First-principles data

crystal; symmetry; functional; result
beryllium silver bromide BeAg2Br4; I-42m, tetragonal; r2SCAN; "D_calc 4.376 g/cm^3; average nearest-neighbor distance 2.340 Å; lattice parameter a 6.204 Å; c lattice constant 10.73 Å; average of the 4 shortest interatomic distances from the Ag site 2.698 Å"
intermetallic Ba4Pt4Zn3Cd; Imm2, orthorhombic; PET-MAD-S 1.6 (machine-learned potential); volume per atom 27 A^3/atom